GaAlGe2O7 (Cc) | SevenNet-l3i5 (machine-learned potential) | transverse acoustic velocity vT in polycrystalline form 3.507 km/s | elastic Debye temperature θD 504.3 K